Computed values

At the r2SCAN+rVV10 level, Pm-3m CsCl(110) on Pm-3m Ca3SnO(110) shows a work of separation of 0.379 J/m², a shortest distance across of 2.79 Å and an interface dipole of -1.20 eV.
According to r2SCAN+rVV10, tetragonal In(101) deposited on cubic ThO2(111) (remark: this method failed a lab check: work of separation) has a work of separation of 0.567 J/m².
At the r2SCAN+rVV10 level, cubic KF(100) deposited on rhombohedral Ga2O3(10-11) shows a work of separation of 0.676 J/m², a shortest distance across of 1.90 Å and an interface dipole of -1.96 eV.
At the r2SCAN+rVV10 level, R-3c Al2O3(01-12) on P42/mnm SnO2(100), fit 2 shows a work of separation of 1.76 J/m², a shortest distance across of 1.83 Å and an interface dipole of -1.71 eV.
According to r2SCAN+rVV10, Fm-3m NaCl(100) on Fm-3m LaP(100) has a work of separation of 0.315 J/m², a shortest distance across of 2.97 Å and an interface dipole of -0.338 eV.
According to r2SCAN+rVV10, hexagonal Tm(0001) deposited on cubic SrS(100) (remark: this method failed a lab check: work of separation) has a work of separation of 1.04 J/m².
According to r2SCAN+rVV10, cubic SrTiO3(110) deposited on monoclinic LaTaO4(001), lattice match 2 has a work of separation of 1.32 J/m², a shortest distance across of 2.16 Å and an interface dipole of 0.244 eV.
At the r2SCAN+rVV10 level, Fm-3m LiCl(100) on P-3m1 Pd3P2S8(0001) shows a work of separation of 0.0835 J/m², a shortest distance across of 3.29 Å and an interface dipole of 0.0133 eV.
According to r2SCAN+rVV10, hexagonal WC(10-10) deposited on cubic BAs(110) (remark: this method failed a lab check: work of separation) has a work of separation of 2.52 J/m².
At the r2SCAN+rVV10 level, tetragonal NdOCl(001) deposited on cubic GaP(100), lattice match 2 shows a work of separation of 0.463 J/m², a shortest distance across of 2.85 Å and an interface dipole of -0.251 eV.
According to r2SCAN+rVV10, tetragonal Hf3Si2(100) deposited on cubic ZnS(110) (remark: this method failed a lab check: work of separation) has a work of separation of 2.29 J/m².
According to r2SCAN+rVV10, monoclinic InGa3N4(010) [wurtzite (11-20)] deposited on orthorhombic SrCO3(001) has a work of separation of 0.916 J/m², a shortest distance across of 2.01 Å and an interface dipole of 1.85 eV.